Simulation summary

In5AsSb4 (R3m) was studied in DFT-PBEsol, where its density of states within about 0.2 eV of the Fermi level equals 0.047 states/eV per atom, its shear modulus (Hill average) equals 21.05 GPa, its Young's modulus (Hill average) equals 54.59 GPa, its elastic constant C11 equals 76.58 GPa, its elastic constant C12 equals 31.07 GPa and its elastic constant C13 equals 26.29 GPa. Ba2Zn2AsSbF2 (P4mm, #99) ([100] axis strained by -1.5%, remaining dimensions unchanged) was studied in DFT-r2SCAN, where its mean distance to the nearest neighbour equals 2.626 Å, its shortest distance from F to its first shell of neighbours equals 2.619 Å and its longest distance from F to its first shell of neighbours equals 2.651 Å. Within SevenNet-0 (machine-learned potential), ZrCuAl (P-6m2) (remark: doubtful) is found to have a volume of 17 Å³ per atom. HfZrCGe (P-6m2, #187) was studied in DFT-r2SCAN, where its lattice constant a equals 3.318 Å, its lattice constant c equals 13.59 Å, its density equals 9.085 g/cm³ and its mean distance to the nearest neighbour equals 2.432 Å. MgPb2Sn2S5 (Imm2) (on the lattice of MgPb2Sn2Se5) was studied in MACE-MPA-0 (machine-learned potential) (remark: doubtful: the cells may differ in a second way, such as a distortion that only some of them made, so their differences needn't come from the stated change), where its lowest optical phonon at the zone centre (negative if imaginary) equals -151.4 cm⁻¹. BaSrPtGe (R3m, #160) was studied in MACE-MPA-0 (machine-learned potential), where its volume equals 36 Å³ per atom. Ca3Ga2O6 (I4/mmm, #139) (pressurized to 6 GPa) was studied in DFT-PBEsol, where its static permittivity equals 36. ordered Mg0.875Cd0.125O (Cmmm, #65) was studied in DFT-r2SCAN, where its volume equals 10 Å³ per atom. Within DFT (LDA), ordered Hg0.25Cd0.75O (Pmmm, #47) (remark: without LO-TO splitting) is found to have a top optical phonon of 388 cm⁻¹. Within LAK, InGaAl2N3As (Pm, #6) (remark: doubtful: it includes the strain energy of another functional's geometry) is found to have an energy of mixing from Ga2Al2N3As and In2Al2N3As in the Pm structure of 62.27 meV/atom. ordered PbS0.8Se0.2 (C2/m, #12) was studied in DFT-PBEsol (remark: without LO-TO splitting), where its top optical phonon equals 216 cm⁻¹. Within Stillinger-Weber (force field), Cd4ZnSTe4 (R3m, #160) is found to have a lowest optical phonon at the zone centre (negative if imaginary) of 30.99 cm⁻¹. Ag3SO4F (P-43m, #215) (pressurized to 16 GPa) was studied in PBEsol+D3(BJ), where its volume equals 12 Å³ per atom. Within PET-MAD-S 1.6 (machine-learned potential), Be2Sn2P3Sb (C2, #5) is found to have a bulk modulus of 68 GPa. Sr2TiSnO6 (I4/m, #87) was studied in DFT-PBEsol, where its energy of formation equals -2.8 eV per atom. YScCu2Ga2 (P-3m1, #164) (pressurized to 6 GPa) was studied in vdW-DF3-opt1, where its computed band gap equals 0.0 eV. Within PET-OMAD-S (machine-learned potential), SrAlPd2Ga (I-4m2) is found to have a volume of 20 Å³ per atom. Within Hartree-Fock, RbK5P2 (P3m1) (-1.5% biaxial strain in the (0001) plane) is found to have an energy relative to the unstrained cell of 2.054 meV/atom and a mean in-plane stress, positive in tension of -0.568 GPa. Ga2Si2S3O3 (P1, #1) was studied in DFT-PBEsol, where its bulk modulus equals 53 GPa. Rb2LuGaBr6 (R-3, #148) was studied in PET-OMAD-S (machine-learned potential) (remark: without LO-TO splitting), where its top optical phonon equals 157 cm⁻¹. Rb2KNa3F6 (C2, #5) was studied in DFT-PBEsol (remark: doubtful: the cell and its end members may not have kept one structure), where its energy of mixing from RbNa2F3 and RbK2F3 in the Immm structure equals 13.69 meV/atom. Lu2AgP2O (C2/m, #12) was studied in HSE03, where its computed band gap equals 0.2 eV. Within optB88-vdW, Ba2ZrNbO6 (Fm-3m, #225) (pressurized to 2 GPa) is found to have a density of states within about 0.2 eV of the Fermi level of 0.220 states/eV per atom. Within DFT-r2SCAN, γ-TiCu (P4/nmm) (+3% biaxial strain in the (110) plane, other dimensions held) is found to have a density of states within about 0.2 eV of the Fermi level of 0.613 states/eV per atom, a mean Fermi velocity of 3.767 10⁵ m/s, an energy relative to the unstrained cell of 25.13 meV/atom and a mean in-plane stress, positive in tension of 8.781 GPa.